Computed values

formula & space group & system & functional & remark & result \\
\hline
RbScGaF7 & Amm2 & - & r2SCAN meta-GGA & - & mean electron effective mass 0.65 m_e \\
CaSc4Ni5 & P4/mmm & (110) surface, 6.7 Å film & DFT-LDA & - & density of states within about 0.2 eV of the Fermi level 0.679 states/eV per atom \\
MgCr5TeSe7 & R3m & - & r2SCAN meta-GGA & - & density 5.136 g/cm³; mean distance to the nearest neighbour 2.537 Å; lattice constant a 7.632 Å; lattice constant c 18.55 Å; mean distance from Te to its 4 nearest neighbours 2.709 Å; mean distance from Se to its 4 nearest neighbours 2.551 Å \\
Fe3Co2Ni(11-20) surface & P3m1 & t_film = 3.7 Å & GGA-PBEsol & not the ground state & net magnetic moment 2.07 μB/atom \\
Na2PtSe2(100) surface & Cmc21 & t_film = 5.6 Å & MACE-MPA-0 (machine-learned potential) & - & surface energy 0.88 J/m2 \\
In3Al4P6As & Cm & neutral point defect V_In (site 2 of 3), supercell size: 42 atoms, reference: pure elements & SevenNet-0 (machine-learned potential) & - & formation energy 2.19 eV \\
CaCo2As2(101) surface & I4/mmm & t_film = 3.7 Å & GGA-PBEsol & - & work function 4.47 eV \\
Zr7C3N4 & C2/m & neutral Zr vacancy (site 1 of 4), 42-atom cell & r2SCAN+SOC & - & density of states within about 0.4 eV of the Fermi level 0.232 states/eV per atom \\